DFT results

| Crystal | Space group | Functional | Result |
|---|---|---|---|
| cubic Ba2CuNbO6 | Fm-3m | r2SCAN | density 6.68 g/cm³; cohesive energy 5.68 eV/atom |
| monoclinic PN3S2Cl4 | P21/m | r2SCAN+D4 | density 2.20 g/cm³; energy above competing phases 271 meV/atom |
| tetragonal Np2Ru2Sn | P4/mbm | r2SCAN | density 12.83 g/cm³; energy above competing phases 6 meV/atom; cohesive energy 5.30 eV/atom; states at Fermi level 0.98 per eV per atom |
| tetragonal Cu2BeTiS4 | P-42m | r2SCAN+rVV10 | density 3.82 g/cm³; energy above competing phases 182 meV/atom; cohesive energy 4.49 eV/atom |